| Compound | Space group | Method | Shear modulus μ [GPa] | Young's modulus of elasticity [GPa] |
|---|---|---|---|---|
| BaSc8As4Se6 | Cmcm | r2SCAN | 47 | 117 |